{"formula": "Cu9 Ge1 In2", "sg": "P4/mmm, no. 123", "xc": "DFT (r2SCAN)", "B_0 [GPa]": 133}
{"formula": "Au4 Ti1", "sg": "I4/m, no. 87", "case": "-1% equibiaxial strain in (001)", "xc": "optPBE-vdW", "strain energy [meV atom⁻¹]": 0.984, "average of the two in-plane principal stresses (tension taken as positive) [GPa]": -0.897}
{"formula": "CoPd2IrGe8", "sg": "C2", "case": "at 9 GPa", "xc": "MS-PBEl", "average DOS within approximately ±0.4 eV of the Fermi level [states/eV per atom]": 0.277}
{"formula": "Hg4 Mg1 Se2 Te3", "sg": "I-4m2, no. 119", "xc": "B3LYP", "calculated E_gap [eV]": 0.51}
{"formula": "Ba1 Cs2 Pb2 Te4", "sg": "C2/m, no. 12", "xc": "HSE12", "calculated E_gap [eV]": 1.56}
{"formula": "Cu2 Lu2 Pb1 Sr1 Te6", "sg": "Amm2, no. 38", "xc": "hybrid DFT (HSE06)", "formation energy [eV per atom]": -1.11}
{"formula": "Mo1 Ta1 W6", "sg": "Cmmm, no. 65", "xc": "hybrid DFT (HSE06)", "G_VRH [GPa]": 153.4, "isotropic Young's modulus in the Voigt–Reuss–Hill (VRH) scheme [GPa]": 394.8, "ν (Hill average)": 0.287, "v_L (polycrystal) [km/s]": 5.351, "transverse wave speed c_T in a polycrystalline solid [km/s]": 2.925, "θ_D^el [K]": 385.6}
{"formula": "CuAgSi4P6", "sg": "Cm", "xc": "SG4", "formation energy [eV per atom]": -0.15}
{"formula": "Hg4 Mg1 S2 Se3", "sg": "R3m, no. 160", "case": "-2.25% equibiaxial strain in (0001)", "xc": "DFT (r2SCAN)", "cell parameter a [Å]": 4.171, "cell length c [Å]": 53.40, "density [g/cm^3]": 6.983, "average nearest-neighbor distance [Å]": 2.568, "minimum first-shell distance around S [Å]": 2.498, "longest S bond length in the first coordination shell [Å]": 2.569}
{"formula": "La4Ga3", "sg": "R-3", "xc": "r²SCAN+SOC", "calculated E_gap [eV]": 0.00}
{"formula": "Ag4 Ba2 In1 Si3", "sg": "P-4m2, no. 115", "xc": "r²SCAN+rVV10+SOC", "formation energy [eV per atom]": -0.22}
{"formula": "Ba1 Bi4 O12 Sr1", "sg": "C2/m, no. 12", "case": "+1.6% equibiaxial strain in (001)", "xc": "DFT (r2SCAN)", "calculated lowest direct bandgap [eV]": 1.843}